When tetragonal sodium aluminum bromide (NaAlBr₄) [I4₁/a, tetragonal] is calculated with r2SCAN meta-GGA, the formation energy is -1.46 eV/atom.

When orthorhombic cesium thallium fluoride (CsTlF₄) [Amm2, orthorhombic] is calculated with r2SCAN meta-GGA, the formation energy is -2.37 eV/atom.